With LDA, we obtain for B2 CoHf (Pm-3m) a total magnetic moment per atom of 0.00 Bohr magnetons per atom.

Calculations on Co<sub>4</sub>FeMn (P6/mmm) (uniaxial strain ε = +1.2% along [0001]) with r2SCAN (remark: doubtful) yield a total magnetic moment per atom of 0.96 Bohr magnetons per atom.

With HSE06, we obtain for Fe<sub>2</sub>HfMn<sub>2</sub>Si<sub>4</sub>Zr (C222) a total magnetic moment per atom of 1.17 Bohr magnetons per atom.

With PBEsol, we obtain for BCo<sub>2</sub> (I4/mcm) a total magnetic moment per atom of 0.60 Bohr magnetons per atom. In the lab, BCo2 (I4/mcm) shows a saturation moment per atom of 0.507 μB (printed per 3d atom).

Calculations on FeNi2ZnN (P4/mmm) with r2SCAN yield a total magnetic moment per atom of 0.54 Bohr magnetons per atom.

With MGGAC, we obtain for CsK2CeCl6 (R3) a total magnetic moment per atom of 0.10 Bohr magnetons per atom.

With BEEF-vdW, we obtain for Lu<sub>4</sub>NbSi<sub>4</sub>V<sub>3</sub> (I-42m) a total magnetic moment per atom of 0.18 Bohr magnetons per atom.

With LDA, we obtain for CoCu<sub>3</sub>Pt<sub>2</sub> (Cmcm) a total magnetic moment per atom of 0.20 Bohr magnetons per atom.